Calculated properties

aqueous cleavage of the Hf-O bond of Hf(OH)3-OAl(OH)2(H2O) (a cluster model of doped or mixed HfO2) by F⁻, 3 further explicit waters, etchant at 1 mol/L, a path on which the metal first binds the new group by PBE0-D3(BJ)/SMD//B3LYP-D4 (remark: this method missed its lab check; the metal has fewer neighbors than in many solids, so may react far more easily than its film; the metal may hold too few waters; ωB97M-V's barriers on metals are below measured ones; forms with a further bridge, which can be much lower, were left out) => Gibbs energy barrier at 25 °C (largest rise from the reactants or any minimum reached first) 48.3 kJ/mol, log10 of the Eyring rate per bond in s⁻¹ (25 °C, 1 mol/L of etchant) 4.3
H in-diffusion at Al/Rh-terminated RhAl(110), 1.3 H atoms/nm², from its most stable site on the surface to that up to 2.15 Å deep, no tunneling by rev-vdW-DF2 + harmonic transition-state theory (remark: not checked against measurements) => log10 of the rate constant in s⁻¹ (200 °C) -0.1, log10 of the rate constant in s⁻¹ (300 °C) 2.2, log10 of the rate constant in s⁻¹ (400 °C) 3.8
gaseous TaBr2 by PBE0-D3(BJ) (remark: a ground state's spin is unsure) => dipole moment 0.00 D, HOMO energy -6.04 eV, theoretical HOMO-LUMO gap 3.37 eV, zero-point energy 3.3 kJ/mol, standard entropy at 298 K 324 J/(mol K), harmonic wavenumber of the strongest infrared band 282 cm-1
hydrolytic Si–O cleavage facilitated by aqueous H2PO4⁻ in a Si(OH)F2-OSiH3 cluster representing SiO2, 3 further explicit waters, etchant at 1 mol/L, associative path by LC-ωPBE-D3(BJ)/SMD//B3LYP-D4 (remark: this method missed its lab check) => Gibbs energy of the reactant complex relative to the separated reactants (25 °C) 4.0 kJ/mol, Gibbs energy of the first transition state relative to the separated reactants (Si-O forms, 25 °C) 26.3 kJ/mol, Gibbs energy of the first intermediate relative to the separated reactants (adduct, 25 °C) 11.9 kJ/mol, Gibbs energy of the second transition state relative to the separated reactants (H transfer, 25 °C) 11.4 kJ/mol, Gibbs energy of the second intermediate relative to the separated reactants (adduct, 25 °C) 6.2 kJ/mol, Gibbs energy of the third intermediate relative to the separated reactants (adduct, 25 °C) 29.3 kJ/mol
a Si dangling bond (backed by three Si) near the interface of HfO2 on Si(001), 0.6 Å into the Si from interface 1, the upper (001) face of Si against HfO2, total charge 0, reaction: Si• + H2 → Si-H + H by LC-ωPBE + transition-state theory with a kT/h prefactor (remark: one path at one site in one model; the released atom ends up bonded, not free; the same calculation in HSE06 missed its lab check) => log10 of the zero-point-corrected forward rate per second (at 125 °C) 1.1, log10 of the zero-point-corrected forward rate per second (at 400 °C) 6.2, log10 of the zero-point-corrected reverse rate per second (at 125 °C) 5.5, log10 of the zero-point-corrected reverse rate per second (at 400 °C) 8.7
Si-Co-Si trilayer termination of clean CoSi2(111), etch step CCl4(g) → CCl3 (near the surface, with no covalent bond to it) + Cl (on 1 Co and 1 Si) (CCl4 breaking its C-Cl bond), 1.10 nm² cell by rev-vdW-DF2//r2SCAN+rVV10 (remark: not checked against measurements; the path was followed in a higher electronic state) => reaction energy (from the separated reactants to the product) -0.63 eV
amorphous InGaZnO4 quenched at 270 K/ps, O atom (bonded to 2 Ga and 2 Zn; 3.63 Å from the defect) at interstitial H (charge -1; as a hydroxyl; nearest metals Zn at 2.4 Å, Zn at 2.5 Å, In at 2.7 Å, In at 2.8 Å and Ga at 3.2 Å) by HSE06 on r2SCAN geometries (remark: such values missed their lab check; a learned potential made the glass; metals trap two of the electrons, and in HSE06 such forms are almost never as stable as charge +1) => quadrupole coupling C_Q of ¹⁷O -3.19 MHz
wurtzite AlN doped with 33.3% In on the cation sites, (0001) film at -2% biaxial strain, one quasi-random Al32In16N48 cell by r²SCAN (remark: not checked against measurements) => longitudinal sound speed along c at open circuit 8.77 km/s
clean (0001) surface of ruthenium, reaction HfCp(NMe2)3 → C11H22HfN3* + H* (by C-H scission; HfCp(NMe2)3 = (cyclopentadienyl)tris(dimethylamido)hafnium) at a full inhibitor layer of trimethoxy(propyl)silane (bound by Si(nPr)(OMe)3 → SiC6H15O3* + ½ H2; 1.9 per nm²), 1.57 nm² cell by optB88-vdW//r2SCAN+rVV10 (remark: not checked against measurements; an unconfirmed saddle; the inhibitors move aside, over an unknown barrier) => transition-state energy (relative to the separated reactants) 0.92 eV, activation barrier (from the adsorbed state) 1.90 eV, shift of the transition-state energy by the inhibitor (inhibited less uninhibited surface, each at its best site) 3.10 eV
clean RuAl(110) slab, O atom (bonded to S, and to Al of the surface) of intact adsorbed SO2, coverage 1.00 per nm² by r2SCAN+rVV10 => bond length O-S 1.57 Å, bond length O-Al (to the surface) 1.87 Å, height above the adsorbate-free surface's top heavy atom 1.9 Å
amorphous In-Ga-Zn oxide (In:Ga:Zn = 1:3:2), O atom (bonded to 1 In, 1 Ga and 1 Zn; 2.94 Å from the defect) at an O vacancy holding one H (charge -1; as H on metal; the missing O was bonded to 3 Ga; nearest metals Ga at 1.4 Å, In at 2.1 Å, Zn at 2.4 Å, Ga at 3.3 Å and Ga at 3.4 Å) by HSE06 on r2SCAN geometries (remark: such values missed their lab check; a learned potential made the glass; metals trap two of the electrons, and in HSE06 such forms are almost never as stable as charge +1) => quadrupole coupling C_Q of ¹⁷O 5.33 MHz
F-43m SiGe containing 7.3×10²⁰ cm⁻³ of Bi_Si defects (3.12% of Si sites), ordered alloy, periodic array of neutral dopants, at the undoped r2SCAN lattice, no spin-orbit coupling by TASK on r2SCAN geometries (remark: not checked against measurements) => Fermi level above the conduction band edge (undoped host with as many electrons in jellium) 0.239 eV
methyl-terminated OSG (SiCOH) with Me/Si ≈ 0.67 (Si27C18O45H54 cell), one CO molecule, at one cell's lowest site, centred 2.84 Å from the nearest atom of the undisturbed glass, closest contact O to H 2.72 Å by PBE0-D3(BJ) on r2SCAN+rVV10 geometries (remark: not checked against measurements; the glass is a bond-switching model) => solution energy (from the free gas, negative if bound) -0.27 eV
aqueous Ge-Si scission with HF as the etching species (GeH(SiH3)F-SiH3 cluster for SiGe), 3 further explicit waters, etchant at 1 mol/L, associative path by LC-ωPBE-D3(BJ)/SMD//B3LYP-D4 (remark: this method missed its lab check; ωB97M-V's barriers for Ge and SiGe are far above those from measured etch rates) => Gibbs energy barrier at 25 °C (largest rise from the reactants or any minimum reached first) 165.2 kJ/mol, log10 of the Eyring rate per bond in s⁻¹ (25 °C, 1 mol/L of etchant) -16.1
SiH3SiH2SiH2(ads) → SiH2SiH2(ads) + SiH3(ads) on Mo5Si3(110) with Si termination by r2SCAN+rVV10//rev-vdW-DF2 (remark: the same calculation in rev-vdW-DF2 missed its lab check; a bond is so stretched that an adsorbate may be little more than its pieces) => activation barrier from the adsorbed reactant 0.33 eV
reaction SOF(g) → SO(g) + F(g) by ωB97M-V//ωB97X-D3(BJ) (remark: not checked against measurements) => bond dissociation energy at 0 K 3.71 eV
the gas-phase dissociation BH2(OH2)⁺ → BH(OH2)⁺ + H by ωB97M-V//ωB97X-D3(BJ) (remark: not checked against measurements) => dissociation energy at 0 K 4.87 eV
SiH2(NEt2)2 adsorbed on hydroxylated monoclinic HfO2(-111), with 2.3 terminal OH, 2.3 bridging OH and 2.3 H2O per nm², coverage 0.57 per nm², intact by r2SCAN+rVV10 => net Bader charge on the adsorbate 0.06 e, vacuum level shift on adsorption -0.45 eV
the reactant complex of the gas-phase protolysis WH2Cp2 + HCOOH → WH2(HCOO)Cp + CpH, singlet by ωB97X-D3(BJ) => W-C distance (bond that the reaction breaks) 2.23 Å, W-C Mayer bond order (bond that the reaction breaks) 2.50, H-O distance (bond that the reaction breaks) 1.00 Å, H-O Mayer bond order (bond that the reaction breaks) 0.88, W-O distance (bond that the reaction forms) 3.68 Å, W-O Mayer bond order (bond that the reaction forms) 0.00
clean (110) surface of tungsten, reaction Hf(OtBu)4 → C16H35HfO4* + H* (by C-H scission; Hf(OtBu)4 = tetrakis(tert-butoxo)hafnium) at a full inhibitor layer of acetylacetone (enol) (bound by Hacac → C5H7O2* + ½ H2; 2.7 per nm²), less one molecule per cell,, 1.48 nm² cell, gas at 10 Pa by transition-state theory on optB88-vdW//r2SCAN+rVV10 (remark: not checked against measurements; assumes that the H is carried off; its electronic state is in doubt; with estimated vibrations) => log10 of the net rate per site in s⁻¹, ignoring competing reactions (150 °C) 1.6, log10 of the net rate per site in s⁻¹, ignoring competing reactions (250 °C) -0.1, log10 of the net rate per site in s⁻¹, ignoring competing reactions (350 °C) -1.2
free-standing wurtzite (P6_3mc) ZnO(10-10) slab with 4 cation layers, bare by HSE06 on r2SCAN+rVV10 geometries (remark: not checked against measurements; the k-mesh can miss a band edge) => electron affinity (from the bulk band edge, mean of both faces) 4.59 eV
the gas-phase dissociative ionization e⁻ + Pd(OH)2 → Pd(OH)⁺ + OH + 2 e⁻ by ωB97M-V//ωB97X-D3(BJ) (remark: not checked against measurements) => thermochemical threshold energy at 0 K 11.28 eV
face-centred cubic Rh(111) contact with a 4-atomic-layer rocksalt-structure TaC(001) interlayer, listed from the bottom up, matched at 5:3:5 surface cells, strained by up to 2.9%, each crystal's close-packed rows turned from the last one's by 14° then 14°, the two leads aligned by r2SCAN + Landauer transport (remark: this method missed its lab check on sharp joins of pure metals; an idealized interface; it has moments that may be an artifact) => specific resistance 1.86 fΩ m², mean electron reflection probability 80.6 %, Landauer conductance per area 0.4331 ×10¹⁵ S/m²
In-Ga-O in the amorphous phase (In:Ga at. ratio 3:1), In atom (bonded to 5 O; to 6 O without the defect; 3.18 Å from the defect) at interstitial H (charge +1; as a hydroxyl; nearest metals Ga at 2.5 Å, In at 2.7 Å, Ga at 2.9 Å, Ga at 3.2 Å and In at 3.2 Å) by r²SCAN (remark: such values missed their lab check, which had only other elements; a learned potential made the glass) => quadrupole coupling C_Q of ¹¹⁵In -198 MHz, field-gradient asymmetry η 0.55
bare (100) facet of NiO, reaction Ni(Me2amd)* + H(Me2amd)(g) → Ni(Me2amd)2* + H* (on O) (Me2amd = N,N'-dimethylacetamidinate) at a top Ni atom (originally bonded to 5 O), 1.38 nm² cell by rev-vdW-DF2//r2SCAN+rVV10 (remark: not checked against measurements; crowded by its periodic images) => reaction energy of the ligand's uptake -1.27 eV
gas-phase reaction AlH(NMe2)2 → AlH(NMe2) + NMe2 by a collision-limit estimate on ωB97M(2)//PBE0-D3(BJ) (remark: not checked against measurements) => log10 of an upper bound on the high-pressure rate constant in s⁻¹ (200 °C) -22.9, log10 of an upper bound on the high-pressure rate constant in s⁻¹ (300 °C) -15.5, log10 of an upper bound on the high-pressure rate constant in s⁻¹ (400 °C) -10.3
the reaction Ti(NH)F4* → TiF4* + NH* on N/Ti-terminated TiN(100) by rev-vdW-DF2 (remark: the barrier may be too low, as DFT didn't follow the whole path) => Ti-N distance in the transition state (breaking bond) 3.04 Å, magnitude of the transition state's imaginary frequency (rigid slab) 110 cm-1, net Bader charge on the adsorbate in the transition state -1.52 e, zero-point correction to the forward barrier -0.02 eV
SiH(CH3)2(a) → Si(CH3)2(a) + H(a) on the Cu(111) facet by harmonic transition-state theory on optB88-vdW//rev-vdW-DF2 (remark: the same calculation in rev-vdW-DF2 missed its lab check on barriers) => log10 of the forward rate constant in s⁻¹ (200 °C) 10.2, log10 of the forward rate constant in s⁻¹ (300 °C) 10.8, log10 of the forward rate constant in s⁻¹ (400 °C) 11.3, log10 of the backward rate constant in s⁻¹ (300 °C, per site at unit coverages) 11.5
Co(CO)2(NO)(PH3)(g) dissociating to Co(CO)2(PH3)(g) and NO(g) by r2SCAN-D4//ωB97X-D3(BJ) (remark: not checked against measurements) => bond dissociation energy at 0 K 2.74 eV
4H-SiC [P63mc], vacancy of C next to a vacancy of Si, 4H polytype, charge 0, spin 1, on the hexagonal site of Si and the quasi-cubic site of C, about Cs symmetry, nucleus: C with 3 Si at 1.83 Å, with the most spin, mean of 3 alike by r2SCAN on HSE06 geometries (remark: the ground state is unsure) => net spin on the atom (in its Voronoi cell) 0.528 electrons
hexagonal CdSe, O_{Se} center by DD-RSH-CAM => distance from the O atom to its nearest neighbour, Cd (charge 0) 2.25 Å, displacement of the O atom from the lattice site (charge 0) 0.01 Å
anatase cell of 8 TiO2 units with 1 of its titanium atoms replaced by zirconium, (101) film at -2% biaxial strain, space group Cm, the ideal anatase cell's axes by PBEsol on r2SCAN+rVV10 geometries (remark: not checked against measurements) => mean Born effective charge of Ti along a 6.19 e, mean Born effective charge of Ti along b 6.66 e, mean Born effective charge of Ti along c 5.48 e, mean Born effective charge of Zr along a 5.77 e, mean Born effective charge of Zr along b 6.01 e, mean Born effective charge of Zr along c 5.76 e